When Zr₃GeO₈ in P4̄3m (keeping the Zr₃SnO₈ lattice) is calculated with mBJ, the calculated Eg (direct) is 4.927 eV.

When SrScAg₅ in I4̄m2 is calculated with PET-OMat-S (machine-learned potential), the Hill shear modulus is 20.85 GPa, the polycrystalline Young's modulus (Hill) is 55.97 GPa, the single-crystal elastic constant C11 is 95.17 GPa, the single-crystal elastic constant C12 is 50.35 GPa, the single-crystal elastic constant C13 is 33.25 GPa and the single-crystal elastic constant C33 is 108.0 GPa.